Simulation summary

According to transition-state theory on r2SCAN+rVV10, the reaction TiI4 → TiI3* + I* at a full inhibitor layer of butanethiol (bound by BuSH → C4H9S* + ½ H2; 5.7 per nm²) on bare ruthenium(0001) (surface cell area 1.57 nm², p = 10 Pa) (remark: not checked against measurements; from a constrained structure, not a true saddle; its electronic state is in doubt; the inhibitors move aside, over an unknown barrier; the top may be a constrained point on the way into the layer; with estimated vibrations) has a log10 of the prefactor of the reaction from the adsorbed state in s⁻¹ (400 °C) of 12.8 and a log10 of the rate constant of the reaction from the adsorbed state in s⁻¹ (400 °C) of -15.3.
According to transition-state theory on optB88-vdW//r2SCAN+rVV10, the reaction C2H5S* → C2H5* + S* at a full inhibitor layer of diethyl sulfide (bound by Et2S → C2H5S* + C2H5*; 2.2 per nm²) on pristine TiN(100) (1.78 nm² supercell) (remark: r2SCAN+rVV10 missed its lab check on layers' densities and losses; the reference surface relaxed to a lower form; with estimated vibrations) has a Arrhenius activation energy of the forward reaction (250 °C) of 1.57 eV, a log10 of the rate constant of the forward reaction in s⁻¹ (250 °C) of -1.6 and a log10 of the forward rate per site in s⁻¹, ignoring the reverse reaction (250 °C) of -1.6.
At the transition-state theory on HSE06-D3(BJ)//r2SCAN+rVV10 level, H2O adsorbed on a full inhibitor layer of ethanethiol (bound by EtSH + OH* → C2H5S* + H2O; 3.3 per nm²) on amorphous HfO2 with 6.7 OH per nm² (1.19 nm² cell, gas at 10 Pa) (remark: r2SCAN+rVV10 missed its lab check on layers' densities and losses; one patch of a glass that a learned potential made; the reference surface relaxed to a lower form) shows a log10 of the equilibrium fractional coverage by the intact molecule, ignoring reactions (250 °C) of -6.5.
According to r2SCAN+rVV10, the reaction Ru(tmm)(CO)3 → Ru(tmm)(CO)2* + CO* (Ru(tmm)(CO)3 = tricarbonyl(trimethylenemethane)ruthenium) at a full inhibitor layer of aniline (bound by aniline → C6H6N* + ½ H2; 3.9 per nm²), less one molecule per cell, on bare copper(100) (1.01 nm² supercell) (remark: the inhibitors move aside, over an unknown barrier) has a Bader charge of the reacting Ru atom at the transition state of 0.66 e and a Bader charge of the reacting C atom at the transition state of 0.80 e.
At the HSE06-D3(BJ)//r2SCAN+rVV10 level, the reaction [C8H18O3P]* + Mo(CO)6 → [C8H18O3P]Mo(CO)5* + CO at a full inhibitor layer of octylphosphonic acid (bound by OctPO3H2 + OH* → PC8H18O3* + H2O; 4.1 per nm²), less one molecule per cell, on amorphous SiO2 surface bearing 4.1 OH groups per nm² (1.45 nm² supercell) (remark: not checked against measurements; an unconfirmed saddle; one patch of a glass that a learned potential made; the reference layer relaxed to a lower form; the slab has a lower form) shows a transition-state energy (relative to the separated reactants) of 1.56 eV and an activation barrier (from the adsorbed state) of 2.07 eV.
At the transition-state theory on r2SCAN+rVV10 level, the reaction MoO2Cl2 → MoO2Cl2* (between the inhibitors) at a full inhibitor layer of 1-octanethiol (bound by OctSH → C8H17S* + ½ H2; 5.9 per nm²), less one molecule per cell, on bare molybdenum(110) (surface cell area 1.54 nm², p = 10 Pa) (remark: not checked against measurements; from a constrained structure, not a true saddle; the reference layer relaxed to a lower form; the top may be a constrained point on the way into the layer; with estimated vibrations) shows a Arrhenius activation energy of the reaction from the adsorbed state (400 °C) of 0.43 eV, a log10 of the prefactor of the reaction from the adsorbed state in s⁻¹ (400 °C) of 12.2, a log10 of the rate constant of the reaction from the adsorbed state in s⁻¹ (400 °C) of 9.0, a log10 of the reverse rate constant in s⁻¹ (400 °C) of -8.0 and a log10 of the reaction probability per collision (400 °C) of -2.5.
At the rev-vdW-DF2//r2SCAN+rVV10 level, the reaction Si2Cl6 → Si(SiCl3)Cl2* + Cl* at a full inhibitor layer of butanethiol (bound by BuSH → C4H9S* + ½ H2; 6.1 per nm²) on bare tungsten(110) (1.48 nm² supercell) (remark: not checked against measurements; from a constrained structure, not a true saddle; the inhibitors move aside, over an unknown barrier) shows a transition-state energy (relative to the separated reactants) of 2.85 eV, an activation barrier (from the adsorbed state) of 3.15 eV and a shift of the transition-state energy by the inhibitor (inhibited less uninhibited surface, each at its best site) of 3.42 eV.
According to transition-state theory on ωB97M-V//r2SCAN+rVV10, the reaction O-H* + WOCl4 → O-WOCl3* + HCl at a full inhibitor layer of (dimethylamino)trimethylsilane (bound by SiMe3(NMe2) + H* → SiC3H9* + C2H7N; 2.7 per nm²), less one molecule per cell, on amorphous Al2O3 with 7.2 OH per nm² (1.11 nm² cell, gas at 10 Pa) (remark: not checked against measurements; one patch of a glass that a learned potential made; the slab has a lower form; with estimated vibrations) has a log10 of the net rate per site in s⁻¹, ignoring competing reactions (250 °C) of 4.1, a log10 of the net rate per site in s⁻¹, ignoring competing reactions (400 °C) of 4.0 and a log10 of the net rate per site in s⁻¹, ignoring competing reactions (550 °C) of 3.9.